First-principles data

formula  space group  system  theory  remark  result
monoclinic HfO2(010) between TiN(001) electrodes with 3.7 more O per nm²  -  Ti atom (bonded to 4 N at 1.94 to 2.15 Å and 1 O at 1.95 Å; 2.2 Å from the defect's centre; in the electrode's outer plane) at an N vacancy (in the electrode's outer plane) in a stack  r²SCAN ΔSCF  atoms' shifts narrowly missed their lab check; one small model of the interface  Ti 2p core-level shift relative to the same atom in the defect-free structure -0.32 eV
anatase TiO2  I41/amd  vacancy of O next to interstitial H, charge +1, atom: Ti with 6 O at 1.91 to 2.02 Å, 4.3 Å from the defect  PBEsol ΔSCF on r²SCAN geometries  such values missed their lab check, which had only other elements; the H fills the vacancy  E_B(Ti 2p) − E_B(Ti 2p, perfect crystal) 0.16 eV